Calculated properties

r2SCAN+rVV10 gives a-Al₀.₅Nb₀.₅O₂ (remark: a learned potential made the glass; this method failed its lab check; its conductivities tend to be low) a Allen-Feldman thermal conductivity (600 K) of 1.10 W/(m K).
r2SCAN+rVV10 gives a-Al₀.₅₉Si₀.₂₆Zr₀.₁₅O₁.₇₀₅ (remark: a learned potential made the glass; this method failed its lab check; its conductivities tend to be low) a Allen-Feldman thermal conductivity (600 K) of 1.35 W/(m K).
r2SCAN+rVV10 predicts that a-Si₀.₆₆La₀.₃₄OxNy (N/(N+O) = 0.15) (remark: a learned potential made the glass; this method failed its lab check; its conductivities tend to be low) has a Allen-Feldman thermal conductivity (600 K) of 0.822 W/(m K).
r2SCAN+rVV10 predicts that a-Ge₄₅Sb₁₇Se₂₈Te₁₀ (remark: a learned potential made the glass; this method failed its lab check; its conductivities tend to be low) has a Allen-Feldman thermal conductivity (100 K) of 0.164 W/(m K), a Allen-Feldman thermal conductivity (150 K) of 0.174 W/(m K), a Allen-Feldman thermal conductivity (200 K) of 0.178 W/(m K), a Allen-Feldman thermal conductivity (250 K) of 0.180 W/(m K), a Allen-Feldman thermal conductivity (400 K) of 0.182 W/(m K) and a Allen-Feldman thermal conductivity (500 K) of 0.183 W/(m K).
r2SCAN+rVV10 predicts that a-Ge₅S₅₈Sb₁₈Te₁₉ (remark: a learned potential made the glass; this method failed its lab check; its conductivities tend to be low) has a Allen-Feldman thermal conductivity (100 K) of 0.142 W/(m K), a Allen-Feldman thermal conductivity (150 K) of 0.153 W/(m K), a Allen-Feldman thermal conductivity (200 K) of 0.158 W/(m K), a Allen-Feldman thermal conductivity (250 K) of 0.160 W/(m K), a Allen-Feldman thermal conductivity (400 K) of 0.164 W/(m K) and a Allen-Feldman thermal conductivity (500 K) of 0.164 W/(m K).
r2SCAN+rVV10 predicts that amorphous As22Se61Te17 (remark: a learned potential made the glass; this method failed its lab check; its conductivities tend to be low) has a Allen-Feldman thermal conductivity (100 K) of 0.129 W/(m K), a Allen-Feldman thermal conductivity (150 K) of 0.135 W/(m K), a Allen-Feldman thermal conductivity (200 K) of 0.137 W/(m K), a Allen-Feldman thermal conductivity (250 K) of 0.139 W/(m K), a Allen-Feldman thermal conductivity (400 K) of 0.140 W/(m K) and a Allen-Feldman thermal conductivity (500 K) of 0.140 W/(m K).
r2SCAN+rVV10 gives amorphous Al58Hf27Si15 oxynitride with 50% N (remark: a learned potential made the glass; this method failed its lab check; its conductivities tend to be low) a Allen-Feldman thermal conductivity (600 K) of 1.10 W/(m K).
r2SCAN+rVV10 predicts that a-Si₀.₈₇Al₀.₁₃OxNy (N/(N+O) = 0.61) (remark: a learned potential made the glass; this method failed its lab check; its conductivities tend to be low) has a Allen-Feldman thermal conductivity (600 K) of 1.61 W/(m K).